Calculated properties

compound  space group  system  functional  net atomic charge of Cu from Bader analysis, defect charge state +1 [e]
ordered In0.25Al0.75P  #215  Cu interstitial defect, an ordered alloy  r²SCAN  0.25